Simulation summary

[revTPSS] hexagonal MoPt3 (P63/mmc, hexagonal): DOS near EF (about ±0.4 eV) = 0.805 states/eV per atom
[r2SCAN meta-GGA] B2 CoGa (Pm-3m, cubic), Ni substituting for Ga (NiGa), sublattice concentration 1/16: DOS near EF (about ±0.4 eV) = 0.584 states/eV per atom
[DFT (PBEsol)] tetragonal Ag4Zn5 (I4/mmm, tetragonal): DOS near EF (about ±0.4 eV) = 0.240 states/eV per atom
[DFT (PBEsol)] Mn6N (C2/m), neutral Mn-on-N antisite, 28-atom cell: DOS near EF (about ±0.4 eV) = 1.135 states/eV per atom
[OFR2] orthorhombic Fe5Ni7 (Cmmm, orthorhombic): DOS near EF (about ±0.4 eV) = 0.962 states/eV per atom, electron spin polarization in an energy window around EF = -51.39 %, largest single-site spin moment (m_max) = 2.712 Bohr magnetons
[DFT (PBEsol)] tetragonal P2Ru2Sr (I4/mmm, tetragonal), Pd substituting for Ru (PdRu), sublattice concentration 1/10: DOS near EF (about ±0.4 eV) = 0.350 states/eV per atom
[optPBE-vdW] orthorhombic AuMg4P4Pd9 (Cmmm, orthorhombic), intermediate pair: DOS near EF (about ±0.4 eV) = 0.250 states/eV per atom
[HISS] tetragonal In5RhSc (P4/mmm, tetragonal), neutral H in an interstitial position (H_i), 28-atom host supercell: DOS near EF (about ±0.4 eV) = 0.253 states/eV per atom
[DFT (PBEsol)] tetragonal InRh3Sn4Sr2 (P-4m2, tetragonal), neutral Sn vacancy defect (VSn) (site 2 of 3), 30-atom host supercell: DOS near EF (about ±0.4 eV) = 0.609 states/eV per atom
[DFT (PBEsol)] tetragonal Al2GaMgZn (I4mm, tetragonal), In substituting for Al (InAl), sublattice concentration 1/10: DOS near EF (about ±0.4 eV) = 0.240 states/eV per atom
[r²SCAN-L] trigonal As3In6P2Sb (P3m1, trigonal), Sn substituting for P (SnP) (site 1 of 2), sublattice concentration 1/6: DOS near EF (about ±0.4 eV) = 0.454 states/eV per atom
[HSE06 hybrid DFT] C15 Ir2Pu, W substituting for Pu (WPu), sublattice concentration 1/8 (remark: doubtful: the cells may be in different spin or electronic states, so their differences needn't come from the stated change): DOS near EF (about ±0.4 eV) = 0.623 states/eV per atom, electron spin polarization in an energy window around EF = 19.17 %, cell spin magnetic moment = 35.58 Bohr magnetons, largest single-site spin moment (m_max) = 4.857 Bohr magnetons
[DFT (PBEsol)] orthorhombic CuPt (Pmc21, orthorhombic), Au substituting for Pt (AuPt) (next to 9 Cu and 3 Pt), sublattice concentration 1/12: DOS near EF (about ±0.4 eV) = 0.682 states/eV per atom
[MS-PBEl] ScPt2Ga7 (Fmmm), Si substituting for Ga (12-fold site), 1 in 21: DOS near EF (about ±0.4 eV) = 0.273 states/eV per atom
[r2SCAN meta-GGA] NbMo2Si6 (C222), neutral Nb-on-Mo antisite, 36-atom cell: DOS near EF (about ±0.4 eV) = 0.267 states/eV per atom
[HSEsol] MoSi2-type AlAu2 (I4/mmm, tetragonal), Mn substituting for Al (MnAl), sublattice concentration 1/9: DOS near EF (about ±0.4 eV) = 0.206 states/eV per atom, electron spin polarization in an energy window around EF = 2.30 %, cell spin magnetic moment = 4.334 Bohr magnetons, largest single-site spin moment (m_max) = 4.399 Bohr magnetons
[rMS-RPBEl] tetragonal GaGe4La2Zn3 (P-4m2, tetragonal), neutral Zn-on-La antisite defect (ZnLa), 30-atom host supercell: DOS near EF (about ±0.4 eV) = 0.304 states/eV per atom
[DFT (PBEsol)] hexagonal AsAuSr (P-6m2, hexagonal), neutral Au vacancy defect (VAu) (site 2 of 2), 36-atom host supercell: DOS near EF (about ±0.4 eV) = 0.137 states/eV per atom
[HSEsol] trigonal NbS8Se2Sn4 (P-3m1, trigonal), Br substituting for Se (BrSe), sublattice concentration 1/6: DOS near EF (about ±0.4 eV) = 0.203 states/eV per atom
[r2SCAN meta-GGA] monoclinic Ba3Sn2Zn2 (C2/m, monoclinic): DOS near EF (about ±0.4 eV) = 0.560 states/eV per atom
[DFT-LDA] rhombohedral GaHf2Mn3 (R-3m, rhombohedral), neutral Ga-on-Hf antisite defect (GaHf), 24-atom host supercell: DOS near EF (about ±0.4 eV) = 1.111 states/eV per atom
[DFT (PBEsol)] IrCu2Al3 (P4/mmm): DOS near EF (about ±0.4 eV) = 0.320 states/eV per atom
[DFT-LDA] MgAgSn (I4/mmm), neutral Mg vacancy, 30-atom cell: DOS near EF (about ±0.4 eV) = 0.363 states/eV per atom
[r2SCAN meta-GGA] monoclinic Au2Sc2Zn3 (C2/m, monoclinic), neutral native Zn interstitial (Zn_i), 28-atom host supercell: DOS near EF (about ±0.4 eV) = 0.461 states/eV per atom